With PW91, we obtain for the (11-20) surface of AlBN2 (R3m) (4.3 Å film) an E$_{vac}$ − E$_{VBM}$ of 4.79 eV. With DFT-PBE, we obtain for the V$_{In}^{0}$ defect (site 2 of 2) in monoclinic InAl$_2$N$_3$ (Cm, No. 8) (36-atom supercell, elemental reference states) (remark: doubtful) a formation energy of 5.73 eV. Calculations on the trigonal TaNb$_2$Ru$_9$(0001) surface (P-3m1, No. 164) (slab thickness = 6.7 Å) with PW91 (remark: doubtful: it includes the strain energy of another functional's geometry) yield a surface energy γ of 2.42 J m-2. With DFT-PBEsol, we obtain for the Zn$_{Al}$ defect in monoclinic ordered Ga$_{0.5}$Al$_{0.5}$P$_{0.5}$Sb$_{0.5}$ (Cm, No. 8) (-1.5% biaxial strain in the (10-10) plane (indexed on the ordered cell), 1 in 9) an a-axis lattice constant of 7.119 Å, a lattice constant b of 4.026 Å, a unit-cell edge length c of 7.040 Å, an avg. dopant–NN distance (4 neighbors) of 2.460 Å and a relative change in mean atomic volume of -0.411 %. With PBE+D3(BJ), we obtain for 4H-SnS$_2$ a V/N of 22.5 Å3/atom. Calculations on monoclinic ordered KAgSi$_{0.5}$Ge$_{0.5}$O$_3$ (C2, No. 5) with DFT (r2SCAN) yield a maximum zone-centre vibrational frequency of the computational cell of 965.1 cm^-1. Calculations on the V$_{Ge}^{0}$ defect (site 3 of 3) in rhombohedral ordered Ge$_{0.75}$Si$_{0.25}$ (R-3m, No. 166) (32 atoms per supercell) with GFN1-xTB (tight binding) yield a calculated energy of the lowest unoccupied state relative to the highest occupied state of 0.000 eV. Calculations on a sheet of trigonal Ge$_2$Sc$_2$Se$_5$ (P-3m1, No. 164) (2 monolayers) with r²SCAN+rVV10 yield an average nearest-neighbor distance of 2.709 Å, a thickness d from the bottommost to the topmost atom of 28.67 Å and a mean spacing of neighbouring layers of 15.93 Å. Calculations on a (110) film of PtCdPb (ca. 9 Å thick) with DFT-PBEsol yield an E$_{vac}$ − E$_F$ of 4.27 eV. With DFT-PBEsol, we obtain for rhombohedral Na$_2$FBr (R-3m, No. 166) an a-axis lattice constant of 3.747 Å and a unit-cell edge length c of 18.57 Å. With DFT-PBE, we obtain for Cd2SSe (R-3m) a formation energy of -0.48 eV atom⁻¹. Calculations on the trigonal AlB$_3$N$_4$(11-20) surface (P3m1, No. 156) (slab thickness = 6.8 Å) with hybrid DFT (HSE06) yield a conduction band minimum below the vacuum level of 2.75 eV.